DFT results

PBEsol on rescaled r²SCAN geometries gives interstitial C in NiSi in Pnma (most stable site, C taken from diamond) (remark: not checked against measurements) a dissolution energy neglecting zero-point vibrations of 3.15 eV. rev-vdW-DF2 gives CH3CH2CH on Al-terminated Ni2Al3(10-11) (remark: this method missed its lab check) a ΔEf [CH4(g)/H2(g) reference] of 1.44 eV. DFT-r2SCAN predicts that an O atom (bonded to 1 In and 3 Zn; 3.08 Å from the defect) at interstitial H (charge -1; as H on metal; nearest metals Zn at 1.8 Å, In at 1.9 Å, In at 2.3 Å, Zn at 2.8 Å and Zn at 3.2 Å) in amorphous In-Zn mixed oxide with a molar In-to-Zn ratio of 1:2 (remark: such values missed their lab check; a learned potential made the glass; usually not the lowest form at this charge; includes a lasting rearrangement of the glass) has a ¹⁷O quadrupole coupling C_Q (eQV_zz/h) of -1.62 MHz and a quadrupole asymmetry parameter η of 0.60. HSE06 on r²SCAN geometries predicts that an O atom (bonded to 2 In and 2 Zn; 3.96 Å from the defect) at interstitial H (charge -1; as H on metal; nearest metals Zn at 1.8 Å, Zn at 1.8 Å, Zn at 2.5 Å, Zn at 2.7 Å and In at 3.0 Å) in amorphous 1:1:2 indium-gallium-zinc oxide (remark: such values missed their lab check; a learned potential made the glass; usually not the lowest form at this charge) has a ¹⁷O quadrupole coupling C_Q (eQV_zz/h) of -2.28 MHz. transition-state theory on r²SCAN+rVV10 predicts that the reaction NH3 → NH2* + H* (dissociative adsorption) on unpassivated Al(111) surface (surface cell area 1.10 nm²) (remark: this method missed its lab check on barriers) has a common logarithm of the barrier-crossing frequency per free site, in s⁻¹, from the gas at 1 Torr and 100 °C of -3.2, a common logarithm of the barrier-crossing frequency per free site, in s⁻¹, from the gas at 1 Torr and 200 °C of -1.9, a common logarithm of the barrier-crossing frequency per free site, in s⁻¹, from the gas at 1 Torr and 300 °C of -1.1, a common logarithm of the barrier-crossing frequency per free site, in s⁻¹, from the gas at 1 Torr and 400 °C of -0.4, a log10 of the rate constant in s⁻¹ from the adsorbed state at 100 °C of -2.6 and a log10 of the rate constant in s⁻¹ from the adsorbed state at 200 °C of 0.6. HSE06 + a hydrogenic model with r²SCAN's band mass predicts that interstitial Ag in t-tellurium (remark: an unsure finite-size correction; a lower state may be missing; spin-orbit coupling matters here, and is left out; less sure for a partly filled d or f shell; this method missed its lab check) has a (+/0) CTL above the VBM of 0.61 eV and a (+/0) CTL below the CBM of 0.00 eV. r²SCAN+rVV10 gives H-covered GaN(10-10) at a coverage of 18.3 H atoms/nm², starting from the clean surface (surface unit cell of 0.99 nm²) (remark: a rebuilt layer, which a real surface needn't reach) a valence band maximum of the slab's upper half relative to vacuum of -6.74 eV and a local LUMO energy in the slab's upper half (vacuum level as zero) of -2.92 eV. RPBE//rev-vdW-DF2 gives HfH(NH2)Cl* → Hf(NH2)Cl* + H* on Hf/N-terminated HfN(100) (remark: this method puts whole depositions too far uphill) an energy change of the surface reaction, each species adsorbed on its own of 0.26 eV. HSE06//r²SCAN+rVV10 predicts that the reaction 1/2 O2(g) → O(surface) on Ge(100)-(2×1):H (one H per dimer atom) with 12.5 O per nm² adsorbed (surface unit cell of 1.28 nm²) (remark: r2SCAN+rVV10 missed its lab check on metals; a rebuilt layer, which a real surface needn't reach) has an avg. reaction energy, zero to current coverage of -2.62 eV and a mean reaction energy between 6.2 nm⁻² and this coverage of -2.67 eV. DD-PBE0 on HSE06 geometries gives Pd on the Mg site in periclase (magnesium monoxide) (charge 0, spin 1, about Oh symmetry, nucleus: O with 5 Mg at 2.04 to 2.11 Å and 1 Pd at 2.20 Å, 2.2 Å from the atom with the most spin, mean of 6 alike) a ¹⁷O isotropic hyperfine coupling constant of -31.5 MHz, a ¹⁷O anisotropic HFCC A_aniso (A∥ = A_iso + 2A_aniso) of -9.00 MHz, a ¹⁷O nuclear quadrupole coupling e²Qq/h of -2.20 MHz and an integrated spin magnetization in the atom's Voronoi volume of 0.095 electrons. DD-RSH-CAM gives interstitial Pt in In4AsP3 in P-43m (an ordered alloy) (remark: a lower state may be missing; spin-orbit coupling matters here, and is left out; less sure for a partly filled d or f shell; this method missed its lab check) a (+/0) CTL above the VBM of 0.33 eV and a (+/0) CTL below the CBM of 0.85 eV. DD-r²SCAN + one-dimensional multiphonon theory with HSE06 coupling gives S on the O site next to an O-site vacancy in β-gallium sesquioxide (at O sites with 3 Ga neighbors (average 1.91 Å) and 4 Ga neighbors (average 2.01 Å), spin moment 0 μB in the +2 charge state and 1 μB in the +1 charge state, with the +1 charge state in a metastable structure) (remark: one charge is never the lowest (negative U); from an extrapolated curve; near or past the s-wave limit, so it only shows fast capture; such values missed their lab check badly, and real capture can be far faster) a direct multiphonon electron capture cross-section at 300 K, charge state +2 of 1e-11 cm². r²SCAN+rVV10 predicts that the reaction Pt(MeCp)Me3 → Pt(MeCp)Me2* + Me* (dissociative adsorption) on unpassivated W(110) surface (surface cell area 1.13 nm²) (remark: this method missed its lab check on barriers; a barrierless path may exist; a higher saddle may lie on the way; crowded by its periodic images) has a transition-state energy relative to the separated reactants of -4.32 eV and a reverse activation energy of 1.56 eV. TASK predicts that a missing O atom with added H near the Al2O3-on-As-terminated-GaAs(001) interface (1.8 Å into amorphous Al2O3 from interface 1, the upper As-terminated GaAs(001) face against Al2O3) (remark: one site in one model; shallow levels aren't counted) has a charge state stable throughout the band gap of GaAs of -1 e. RPBE ΔSCF on r²SCAN+rVV10 geometries predicts that an O atom (in ClO2W; bonded to W, and to Cu of the surface; one of 2 alike) of reacted WO2Cl2 (split into ClO2W (on Cu) and Cl (on Cu)) on uncovered (111) face of copper (at a coverage of 1.14/nm²) (remark: not checked against measurements; other products may be lower) has an O 1s binding energy shift relative to O bonded to W in gas-phase WO2Cl2 (work function of the adsorbate-free surface added) of -3.13 eV. r²SCAN-D4//ωB97X-D3(BJ) gives the protolytic ligand exchange V(N(CH3)2)4 + HCOOH → V(N(CH3)2)3(HCOO) + HN(CH3)2 in the gas phase (remark: the same calculation in ωB97M-V missed its lab check on activation energies) a ΔH‡(298 K) relative to separated reactants on the doublet surface of -42.6 kJ mol⁻¹.